Q: What does r2SCAN ΔSCF on r2SCAN+rVV10 geometries give for an F atom (bonded to Hf of the surface) of reacted HF (split into F (on Hf) and H (on O)) on bare a-HfO2 (surface concentration Γ = 0.84 nm⁻²) (remark: not checked against measurements; one small patch, and a learned potential made the glass; other products may be lower)?
A: The F 1s binding energy shift relative to F bonded to H in gas-phase HF is -4.68 eV, the F 1s CLS in the initial-state approximation, relative to F bonded to H in isolated HF molecules is -1.09 eV and the final-state effect on the F 1s core-electron binding energy shift from F bonded to H in gaseous HF is -3.59 eV.

Q: What does HSE06 ΔSCF on r2SCAN+rVV10 geometries give for an F atom (in CHF2; bonded to C; accepting an H bond from N; one of 2 alike) of reacted CF2 (turned into CHF2 (with H from the slab, on N)) on (NH2 + H)/Si(100)-(2×1) (one pair per dimer, all NH2 on one side of the row) (surface concentration Γ = 0.85 nm⁻²) (remark: not checked against measurements; other products may be lower)?
A: The F 1s binding energy shift relative to F bonded to C in gas-phase CF2 is -4.44 eV.

Q: What does PBEsol ΔSCF on r2SCAN+rVV10 geometries give for an F atom (bonded to 2 Zr of the surface) of the adsorbed product of the step WF5* → WF4* + F* (earlier: WF6 dissociates at its bond to F) on clean monoclinic ZrO2(-111) surface (surface concentration Γ = 0.75 nm⁻²) (remark: not checked against measurements; the product may have lower forms)?
A: The F 1s binding energy shift relative to F bonded to W in gas-phase WF6 is -3.30 eV.

Q: What does r2SCAN ΔSCF on r2SCAN+rVV10 geometries give for an F atom (bonded to Si; the higher in binding energy of 2 such) of intact adsorbed SiF4 on bare β-Si3N4 (0001) surface (surface concentration Γ = 0.67 nm⁻²) (remark: not checked against measurements; the surface is metastable, as it has a lower form; partly dissociated, with a bond stretched by over 18%; at best metastable, as a reacted form is lower)?
A: The F 1s binding energy shift relative to F bonded to Si in gas-phase SiF4 is -1.20 eV, the F 1s CLS in the initial-state approximation, relative to F bonded to Si in isolated SiF4 molecules is 0.30 eV and the final-state effect on the F 1s core-electron binding energy shift from F bonded to Si in gaseous SiF4 is -1.50 eV.